With DFT-LDA, we obtain for Hf₄Ir₂Co in No. 166 (remark: doubtful: it includes the strain energy of another functional's geometry) a formation energy from the elements of -0.6 eV atom⁻¹.